## monoclinic Pt1 Sr2 Zn1 (010) surface [P2₁/m, no. 11], t_film = 8.8 Å
r2SCAN+SOC results
work function: 2.72 eV

## rhombohedral Ag1 In1 Pd2 Sc4 (10-10) surface [R-3m, no. 166], t_film = 6.8 Å
rev-vdW-DF2 results
work function: 3.70 eV